[HISS] In substituting for P near the interface between Al2O3 and In-terminated InP(001), 1.1 Å into the InP from interface 2, the lower cation-terminated (001) face of InP against Al2O3, at a site bonded to 4 In (remark: one site in one model; a metastable level in HSE06; includes a wider rearrangement of the stack; the same calculation in HSE06 missed its lab check): transition level above valence band of InP (+4/+3) = 0.19 eV, transition level above valence band of InP (+3/+2) = 0.20 eV, transition level above valence band of InP (+2/+1) = 1.27 eV, transition level above valence band of InP (+1/0) = 0.93 eV